transition-state theory on PBEsol gives one Ta atom adsorbed on the Cu(111) slab with an applied equibiaxial tensile strain of 1.5% (remark: not checked against measurements; the prefactor is assumed, and may be tenfold off; only a scale, as the barrier is under 3 kT) a single-path hopping rate in the most favorable direction at 25 °C of 7.9e+11 s⁻¹, a single-path hopping rate in the most favorable direction at 100 °C of 1.5e+12 s⁻¹, a single-path hopping rate in the most favorable direction at 250 °C of 3.4e+12 s⁻¹ and a single-path hopping rate in the most favorable direction at 400 °C of 5.6e+12 s⁻¹.